First-principles data

| compound | space group | theory | remark | energy of mixing from In3Sn and Mg3Sn in the Cmmm structure [meV/atom] |
|---|---|---|---|---|
| MgIn2Sn | Cmmm | PBE | doubtful: the cell and its end members may not have kept one structure | -13.22 |